S at the Cu(111)/N-terminated wurtzite AlN(000-1) coincidence interface (areal solute density 1/0.72 nm⁻², commensurate 13:9 surface cells, θ = 13.9°, ε(AlN) = -2.2%, -2.2%) was studied in r²SCAN (remark: not checked against measurements; an idealized interface, with no sites tried inside the AlN; the fracture surfaces are metastable; the conductor would break within itself first), where its free-surface segregation energy of a solute from a substitutional site in bulk Cu to the Cu fracture surface (negative if bound) equals -2.82 eV. Within r²SCAN, Ru at the coincidence interface of Cu(111) with Ru(0001) (A = 0.72 nm² per solute, coincidence lattice of 13:12 surface meshes, azimuthal rotation 16.1°, Ru strained by -2.7% and -2.7%) (remark: not checked against measurements; an idealized interface, with no sites tried inside the Ru; the conductor would break within itself first) is found to have a free-surface segregation energy of a solute from a substitutional site in bulk Cu to the Cu fracture surface (negative if bound) of 0.12 eV. chlorine impurity at the CSL Σ3 (111)[1-10] symmetric tilt boundary in face-centred cubic copper (solute coverage of one atom per 0.66 nm²) was studied in r²SCAN (remark: not checked against measurements), where its solute energy at the fracture surface, left in place after cleavage, relative to substitutional solution in bulk Cu (negative = segregates) equals -3.13 eV. Within r²SCAN, Ag segregant at the N-terminated Cu(111)/TiN(111) coincidence interface (areal solute density 1/0.66 nm⁻², commensurate 4:3 surface cells, θ = 30°, ε(TiN) = -2.4%, -2.4%) (remark: not checked against measurements; an idealized interface, with no sites tried inside the TiN) is found to have a ΔE_seg (free surface) for a solute moving from a bulk Cu substitutional site onto the TiN fracture surface, negative if bound of -0.25 eV. Within r²SCAN+rVV10, Al at the coincidence interface of Cu(111) with two sheets of graphene (interfacial area of 0.66 nm² per solute, 12:13 surface-cell matching, rotated 16.1°, strains of -1.5% and -1.5% applied to the graphene) (remark: not checked against measurements; an idealized interface, with no sites tried inside the graphene) is found to have a free-surface segregation energy from a substitutional site in bulk Cu (negative if bound) (solute on the graphene fracture surface) of 3.58 eV. Within r²SCAN, Si at the coincidence interface of Cu(111) with β-Si3N4(0001) (one solute atom per 0.50 nm², matched at 9:1 surface cells, rotated by 0°, Si3N4 strained by -0.3% and -0.3%) (remark: not checked against measurements; an idealized interface, with no sites tried inside the Si3N4; the conductor would break within itself first; the fracture surfaces are metastable) is found to have a free-surface segregation energy of a solute from a substitutional site in bulk Cu to the Cu fracture surface (negative if bound) of -0.44 eV. Within r²SCAN, Ag at the Cu(111)/B1-TaN(111) CSL interface (Ta termination) (areal solute density 1/0.72 nm⁻², commensurate 13:9 surface cells, θ = 13.9°, ε(TaN) = -2.3%, -2.3%) (remark: not checked against measurements; an idealized interface, with no sites tried inside the TaN; the partner has distorted; the conductor would break within itself first) is found to have a free-surface segregation energy of a solute from a substitutional site in bulk Cu to the Cu fracture surface (negative if bound) of -0.59 eV. Ru at the Cu(111)/α-quartz SiO2(0001) coincidence interface with O-terminated SiO2 (areal solute density 1/0.66 nm⁻², commensurate 4:1 surface cells, θ = 0°, ε(SiO2) = 2.8%, 2.8%) was studied in r²SCAN (remark: not checked against measurements; an idealized interface, with no sites tried inside the SiO2; the conductor would break within itself first; the bare oxygen-rich face may have a lower form), where its free-surface segregation energy of a solute from a substitutional site in bulk Cu to the Cu fracture surface (negative if bound) equals -0.43 eV. Within r²SCAN, S at the coincidence-site interface formed by joining Cu(111) to Ti(0001) (A = 0.66 nm² per solute, coincidence lattice of 4:3 surface meshes, azimuthal rotation 30°, Ti strained by -0.6% and -0.6%) (remark: not checked against measurements; an idealized interface, with no sites tried inside the Ti; the conductor would break within itself first) is found to have an E(solute on Ti fracture surface) − E(substitutional solute in bulk Cu) of -4.30 eV. In at the coincidence interface of Cu(111) with Si-terminated 3C-SiC(111) (one solute atom per 0.72 nm², matched at 13:9 surface cells, rotated by 13.9°, SiC strained by -1.4% and -1.4%) was studied in r²SCAN (remark: not checked against measurements; an idealized interface, with no sites tried inside the SiC; the conductor would break within itself first; includes a transfer of charge that parted faces wouldn't have), where its ΔE_seg (free surface) for a solute moving from a bulk Cu substitutional site onto the SiC fracture surface, negative if bound equals -1.63 eV. Within r²SCAN, Zr solute at the Cu(111)∥bcc-Ta(110) CSL interface (A = 0.78 nm² per solute, coincidence lattice of 14:10 surface meshes, azimuthal rotation 10.2°, Ta strained by 3.1% and -2.7%) (remark: not checked against measurements; an idealized interface, with no sites tried inside the Ta; the conductor would break within itself first) is found to have an E(solute on Ta fracture surface) − E(substitutional solute in bulk Cu) of 0.12 eV.